Formula; System; Theory; Remark; Work function [eV]
ZrSeTe; isolated sheet; PBEsol+SOC; doubtful; 4.95
cupric oxide; isolated sheet; MS2; -; 4.67